Computed values

a-Si$_{2}$N$_{2}$O surface with 1.7 NH$_{2}$ nm⁻², 3.4 OH nm⁻² and 3.4 NH nm⁻², reaction N-H* + Ge2H6 → N-GeH2(GeH3)* + H2, 1.18 nm² surface unit cell; optB88-vdW//r2SCAN+rVV10 (remark: r2SCAN+rVV10 missed its lab check on barriers; its edge-sharing tetrahedra may be unusually reactive; one patch of a glass that a learned potential made; the slab has a lower form); activation barrier (from the adsorbed state) 1.77 eV; transition-state energy (relative to the separated reactants) 1.20 eV
CHC on CoSi$_{2}$(110) with mixed Co/Si termination, 1.21 nm² surface supercell; r2SCAN+rVV10//rev-vdW-DF2 (remark: not checked against measurements); mean formation energy per adsorbate (0.8 per nm², against CH4(g) and H2(g)) 3.26 eV; mean formation energy per adsorbate (3.3 per nm², against CH4(g) and H2(g)) 3.32 eV; mean formation energy per adsorbate (4.9 per nm², against CH4(g) and H2(g)) 3.44 eV; mean formation energy per adsorbate (6.6 per nm², against CH4(g) and H2(g)) 3.59 eV
gas-phase reaction CoI → Co + I; a collision-limit estimate on PBE0-D3(BJ) (remark: not checked against measurements; spin-orbit coupling is treated only roughly); log10 of an upper bound on the high-pressure rate constant in s⁻¹ (200 °C) -12.5; log10 of an upper bound on the high-pressure rate constant in s⁻¹ (300 °C) -7.7; log10 of an upper bound on the high-pressure rate constant in s⁻¹ (400 °C) -4.4
Al impurity replacing Hf at the 180° DW on (010) in the polar o-phase (Pca2_1) of Hf$_{0.5}$Zr$_{0.5}$O$_{2}$, with the tetragonal pattern kept and the polar layers in register, cations ordered in planes that alternate along c, at -2% biaxial strain across the polar axis, charge -1, defect at (0, 0, 0) of the non-polar parent's cell, one defect per 53 Å² of wall; r2SCAN on r2SCAN+rVV10 geometries (remark: not checked against measurements; the periodic cell distorts the wall's potential step; a lower state, in which the wall leaves or distant rows reverse, isn't counted; uncorrected for its images' field, which can attract the wall); binding energy to the wall (positive if they attract) 0.381 eV
silicon dangling bond back-bonded to three nitrogen atoms near the interface of Si$_{3}$N$_{4}$ on polar GaN faces, 5.1 Å into the amorphous Si3N4 from interface 2, the N face, (000-1), of GaN against Si3N4, total charge 0, reaction: Si• + H2 → Si-H + H; r2SCAN + transition-state theory with a kT/h prefactor (remark: one path at one site in one model; not checked against measurements); log10 of the zero-point-corrected forward rate per second (at 125 °C) 9.6; log10 of the zero-point-corrected forward rate per second (at 400 °C) 11.2
Si(100)-(2×1), with one OH and one H on each dimer, and every OH on the same side of the row, reaction O-H* + InMe3 → O-InMe2* + CH4 (first ligand exchange), 1.18 nm² cell; transition-state theory on RPBE//r2SCAN+rVV10 (remark: r2SCAN+rVV10 missed its lab check on barriers); log10 of the rate of crossing the barrier in s⁻¹ (from the gas at 1 Torr, per free site, 100 °C) -6.8; log10 of the rate of crossing the barrier in s⁻¹ (from the gas at 1 Torr, per free site, 200 °C) -5.2; log10 of the rate of crossing the barrier in s⁻¹ (from the gas at 1 Torr, per free site, 300 °C) -4.2; log10 of the rate of crossing the barrier in s⁻¹ (from the gas at 1 Torr, per free site, 400 °C) -3.4
the reaction CHCHCH* + O* → CHCHC* + OH* on Rh(211); rev-vdW-DF2 (remark: not checked against measurements); reaction energy (each species adsorbed separately) -0.64 eV
amorphous Si$_{3}$N$_{4}$ with areal densities of 4.3 × 10¹⁴ NH$_{2}$/cm² and 4.3 × 10¹⁴ NH/cm², C atom (in C5HF6O2, which has no bond to the surface; bonded to 3 F and C; one of 2 alike) of reacted hexafluoroacetylacetone (enol) (split into C5HF6O2 (with no bond to the surface) and H (on N)), surface coverage 0.86 nm⁻²; r2SCAN ΔSCF on r2SCAN+rVV10 geometries (remark: not checked against measurements; one small patch, and a learned potential made the glass; the surface is metastable, as it has a lower form; other products may be lower); core-level C 1s binding-energy shift (relative to C bonded to 3 F and C in gaseous Hhfac, 1.32, 1.34, 1.35 and 1.54 Å from its heavy neighbours) -2.67 eV; initial-state part of the C 1s shift (relative to C bonded to 3 F and C in gaseous Hhfac, 1.32, 1.34, 1.35 and 1.54 Å from its heavy neighbours) -1.68 eV; final-state (screening) part of the C 1s shift (relative to C bonded to 3 F and C in gaseous Hhfac, 1.32, 1.34, 1.35 and 1.54 Å from its heavy neighbours) -0.99 eV
3-layer stack of WSi2N4 in AbBcBbA BcCaCcB CbBaBbC stacking, stacking sequence read from the bottom up, capital letters denote anions; optB86b-vdW (remark: not checked against measurements); lattice constant (fixed at the lone layer's) 2.908 Å; interlayer binding energy (per interface) 28.77 meV/Å²; electrostatic potential step (vacuum above minus below) 141.0 mV; out-of-plane 2D polarization (positive upward) 1.248 pC/m
amorphous Al2O3 with 7.2 OH per nm², reaction O-H* + MoCl5 → O-MoCl4* + HCl at a full inhibitor layer of butylphosphonic acid (bound by BuPO3H2 + OH* → PC4H10O3* + H2O; 5.4 per nm²), less one molecule per cell,, 1.11 nm² cell; optB88-vdW//r2SCAN+rVV10 (remark: not checked against measurements; one patch of a glass that a learned potential made; the reference layer relaxed to a lower form; the slab has a lower form); reaction energy (from the separated reactants to the separated products) -0.14 eV
amorphous InGaZnO4, H atom (of a hydroxyl; nearest O at 0.987 and 1.88 Å; its O has Zn at 2.04 Å (which has 4 O), Zn at 2.09 Å (5 O), In at 2.15 Å (6 O)) at interstitial H (charge +1; as a hydroxyl; nearest metals Zn at 2.4 Å, Zn at 2.5 Å, Zn at 2.6 Å, In at 2.7 Å and Zn at 2.9 Å); LAK on r2SCAN geometries (remark: such values missed their lab check, which had only other elements; a learned potential made the glass; includes a lasting rearrangement of the glass); quadrupole coupling C_Q of ²H 0.225 MHz; field-gradient asymmetry η 0.03
gaseous WCl5(NEtMe)⁺, doublet, cation of: pentachloro(ethylmethylamido)tungsten; ωB97X-D3(BJ) (remark: the ion is at best metastable); Hirshfeld charge on the W atom 0.61 e; least positive Hirshfeld charge on one Cl atom -0.01 e; most positive Hirshfeld charge on one Cl atom 0.06 e; Hirshfeld charge on the ethylmethylamido ligand 0.37 e; Hirshfeld spin population on the W atom -0.01; lowest Hirshfeld spin population on one Cl atom -0.01
single Al adatom on a free-standing h-BN monolayer containing a single B vacancy; rev-vdW-DF2 on r2SCAN+rVV10 geometries (remark: not checked against measurements; leaving the opening costs more); barrier to pass through the sheet from where it lands 0.43 eV
Zr (P63/mmc), dissolved Si; PBEsol on r2SCAN geometries (remark: the same calculation in r2SCAN missed its lab check on differences between solutes); equilibrium activation energy of diffusion by vacancies, from its most stable site 3.36 eV
bare (100) face of TiN vs. amorphous SiO$_{2}$ with 4.1 OH per nm², initial uptake of MoCl5 after the inhibitor butanal (100 Pa; a layer with a one-molecule gap in each cell wherever it stays), precursor partial pressure 10 Pa; transition-state theory on rev-vdW-DF2//r2SCAN+rVV10 (no better than guessing on published processes) (remark: this method missed its lab check on sticking probabilities; first steps on ideal surfaces, not a film's selectivity; one patch of a glass that a learned potential made; the slab has a lower form; this approach missed its lab check on selectivity; uptake on SiO2 may be too low; uptake on TiN(100) may be too high); log10 of the uptake rate on TiN(100) over that on SiO2 (250 °C) 2.0; log10 of the uptake rate on TiN(100) over that on SiO2 (400 °C) 2.4
As_Se in free-standing monolayer InSe; DFT-HSE06 (remark: not checked against measurements); formation energy when neutral (from solid As and solid Se) 1.90 eV
the gas-phase dissociative electron attachment e⁻ + SbHMe → SbH + CH3⁻; CCSD(T)//ωB97X-D3(BJ) (remark: not checked against measurements); thermochemical threshold energy at 0 K 2.09 eV
gas-phase dissociative ionization e⁻ + SnCl4(py) → SnCl4 + pyridine⁺ + 2 e⁻, py: pyridine; r2SCAN-D4//ωB97X-D3(BJ) (remark: not checked against measurements); thermochemical threshold energy at 0 K 9.52 eV
F/Ge(100), coverage 7.8 F nm⁻², adsorbed on the clean p(2×2) buckled-dimer reconstruction, reaction HF(g) → F(surface) + 1/2 H2(g), surface unit cell of 1.28 nm²; HSE06//r2SCAN+rVV10 (remark: r2SCAN+rVV10 missed its lab check on metals; a rebuilt layer, which a real surface needn't reach); mean reaction energy (from zero up to this coverage) -0.64 eV
bare cubic TaN(100), distorted, surface Ta atom (bonded to 5 N, and to F of the adsorbate; 0.5 Å below the adsorbate-free surface's top heavy atom; one of 2 alike) beside reacted F2 (split into 2 × F (on Ta)), coverage 0.65 per nm²; RPBE ΔSCF on r2SCAN+rVV10 geometries (remark: its lab check passed, but had no case like this; the thin slab distorts; the surface is metastable, as it has a lower form; the slab is probably too thin, so it may be 0.4 eV off; its calibration, in a metal, may not carry over; other products may be lower); core-level Ta 4f7/2 binding energy (from the Fermi level, calibrated to one measured line) 24.14 eV
the reaction MoO2F2* + Si(CH3)3* → MoO2F* + SiF(CH3)3* on Mo(110); harmonic transition-state theory on r2SCAN+rVV10//rev-vdW-DF2 (remark: the same calculation in rev-vdW-DF2 missed its lab check on barriers; a lower minimum lies just before the saddle; only an estimate, as no saddle converged; further bonds break past the saddle); log10 of the forward rate constant in s⁻¹ (200 °C, per site at unit coverages) -1.5; log10 of the forward rate constant in s⁻¹ (300 °C, per site at unit coverages) 1.2; log10 of the forward rate constant in s⁻¹ (400 °C, per site at unit coverages) 3.0
the reaction SiH2F2* → SiHF2* + H* on Ni/Si-terminated NiSi(111); harmonic transition-state theory on optB88-vdW//rev-vdW-DF2 (remark: the same calculation in rev-vdW-DF2 missed its lab check on barriers); log10 of the forward rate constant in s⁻¹ (200 °C) 8.7; log10 of the forward rate constant in s⁻¹ (300 °C) 9.2; log10 of the forward rate constant in s⁻¹ (400 °C) 9.5; log10 of the backward rate constant in s⁻¹ (300 °C, per site at unit coverages) 0.3; log10 of the reaction probability per collision from the gas (300 °C) -3.3
one P solute atom at a substitutional site 4.0 Å under the FM Ni(111) surface; r2SCAN+rVV10 on rescaled rev-vdW-DF2 geometries (remark: the same calculation in rev-vdW-DF2 missed its lab check on pure metals); substitution energy (P taken from gaseous PH3 minus 3/2 H2, Ni returned to ferromagnetic solid Ni) -1.12 eV
deprotonation of [As(H$_{2}$PO$_{4}$)(OH)$_{2}$] to [As(HPO$_{4}$)(OH)$_{2}$]⁻ and H⁺ in aqueous solution, ligand, in any protonation state: phosphate; PBE0-D3(BJ)/SMD//B3LYP-D4 with 12 explicit outer waters (remark: the same calculation in ωB97M-V/SMD missed its lab check; the method's mean absolute error on like measurements is 2.2 log units); pKa at 25 °C -0.1
bare W(110) slab, pentakis(dimethylamido)tantalum adsorbed on a full inhibitor layer of acetic acid (bound by AcOH → C2H3O2* + ½ H2; 7.4 per nm²), less one molecule per cell,, 1.48 nm² surface unit cell; optB88-vdW//r2SCAN+rVV10 (remark: not checked against measurements); molecular adsorption energy (negative if bound) -0.80 eV
perovskite cell of 4 SrTiO$_{3}$ units with 1 of its strontium atoms replaced by barium, (111) film at -2% biaxial strain, space group Pm, pseudocubic axes a ≤ b ≤ c; r2SCAN+rVV10 (remark: not checked against measurements; for one orientation of the dopants); lattice constant a 3.886 Å; lattice constant b 3.887 Å; lattice constant c 3.887 Å; volume per formula unit 58.68 Å³; mean bond angle at the anions that join octahedra 177.6 degrees; largest deviation of a cell angle from 90° 1.2 degrees
reaction [Co(H$_{2}$O)$_{6}$]²⁺ + C$_{4}$H$_{4}$NO$_{2}$⁻ ⇌ [Co(C$_{4}$H$_{4}$NO$_{2}$)(H$_{2}$O)$_{5}$]⁺ + H$_{2}$O in aqueous solution, ligand, in any protonation state: succinimidate; ωB97M-V/SMD//B3LYP-D4 with no outer waters (remark: this method missed its lab check; the method's mean absolute error on like measurements is 8.1 log units); log10 of the binding constant at 25 °C 9.7; standard Gibbs energy of reaction at 25 °C -55.6 kJ/mol
divanadium nitride (P$\bar{3}$1m, #162), Al atom occupying a N lattice site ($\mathrm{Al_{N}}$), lowest-energy inequivalent site; DFT-r2SCAN (remark: not checked against measurements); solution energy (against bulk Al and N2) 7.23 eV
H interstitial in an amorphous Ga-Zn mixed oxide (Ga:Zn = 1:1 by moles of metal), Zn–H–Zn bridge in charge state 0, bonds of 1.73 and 2.00 Å, min. H···O separation 2.56 Å; DFT-r2SCAN (remark: a learned potential made the glass); Bader charge of H -0.18 e
interstitial H near the interface of amorphous HfO2 on amorphous In3GaZn2O8, 3.0 Å into the amorphous In3GaZn2O8 from interface 1, bonded to 1 O at charge +1, bonded to 1 Hf + 1 Zn at charge -1; DFT-HSE06 (remark: one site in one model; a metastable level; its depth differs with its charge; this method missed its lab check); transition level above valence band of amorphous In3GaZn2O8 (0/-1) 1.12 eV; transition level below conduction band of amorphous In3GaZn2O8 (0/-1) 1.15 eV; transition level above valence band of amorphous HfO2 (0/-1) 1.41 eV; transition level below conduction band of amorphous HfO2 (0/-1) 4.14 eV
polar orthorhombic (Pca21) ZrO2 with Tb on 6.25% of the cation sites and compensating vacancies on 1.56% of the O sites, stress-free, one quasi-random Zr30Tb2O63 cell, single domain, axis 1 the long one and 3 along the polarization as counted from fluorite; DFT-HSE06 (remark: not checked against measurements); elastic constant C11 338 GPa; elastic constant C22 391 GPa; elastic constant C33 396 GPa; elastic constant C23 134 GPa; elastic constant C13 106 GPa; elastic constant C12 136 GPa
isolated system of one neutral cobalt atom and one neutral zirconium atom, most stable electronic state found; scalar-relativistic r2SCAN; highest occupied orbital energy (0.6 Å apart) -3.06 eV; highest occupied orbital energy (0.7 Å apart) -3.00 eV; highest occupied orbital energy (0.8 Å apart) -2.92 eV; highest occupied orbital energy (0.9 Å apart) -3.01 eV; highest occupied orbital energy (1 Å apart) -3.13 eV; highest occupied orbital energy (1.1 Å apart) -3.20 eV